Calculated properties

Calculations on a free-standing α-Al₂O₃(01-12) slab (corundum, R-3c) with 8 cation layers (1 oxygen per 24 Å² of each face exchanged for 2 chlorine apiece, indices for lattice parameters 4.8, 4.8 and 13.0 Å) with LDA on r2SCAN+rVV10 geometries (remark: not checked against measurements) yield a surface energy (mean of both faces, relative to the crystal and free HCl and H2O at 0 K) of 1.4 J/m², an energy relative to the bulk α (corundum, R-3c) phase and free HCl and H2O at 0 K of 273.0 meV per cation, an energy change from the bare film (per O replaced by 2 Cl, taking up HCl and giving off H2O, negative if favorable) of -0.902 eV and a magnitude of the difference between its faces' vacuum levels of 0.01 eV.